Q: What does r2SCAN meta-GGA give for ordered RhZn2Ge0.5Si0.5 (P-6m2)?
A: The rhodium 4d occupation number per atom is 8.6, the rhodium 4d band centre (filled states only, Fermi level at zero) is -3.29 eV, the zinc 3d occupation number per atom is 10, the zinc 3d band centre (filled states only, Fermi level at zero) is -7.55 eV, the germanium 4s occupation number per atom is 1.5 and the germanium 4s band centre (filled states only, Fermi level at zero) is -9.45 eV.

Task: estimate the r2SCAN+rVV10 result for C8H22CeCl3O3 (P-1).
Answer: carbon 2p occupation number per atom 3.0, normalized first moment of the occupied C 2p projected density of states about the VBM -5.95 eV, oxygen 2p occupation number per atom 4.7, normalized first moment of the occupied O 2p projected density of states about the VBM -6.10 eV, chlorine 3p occupation number per atom 5.5 and normalized first moment of the occupied Cl 3p projected density of states about the VBM -3.54 eV

Task: estimate the r2SCAN meta-GGA result for TiRhCuGa (F-43m).
Answer: gallium 4s occupation number per atom 1.2, gallium 4s band centre (filled states only, Fermi level at zero) -7.49 eV, gallium 4p occupation number per atom 2.7 and gallium 4p band centre (filled states only, Fermi level at zero) -3.52 eV

Task: estimate the r2SCAN meta-GGA result for Mg2Pd2Ga (C2/c).
Answer: palladium 4d occupation number per atom 9.5, palladium 4d band centre (filled states only, Fermi level at zero) -3.36 eV, gallium 4s occupation number per atom 1.4, gallium 4s band centre (filled states only, Fermi level at zero) -6.46 eV, gallium 4p occupation number per atom 2.8 and gallium 4p band centre (filled states only, Fermi level at zero) -3.12 eV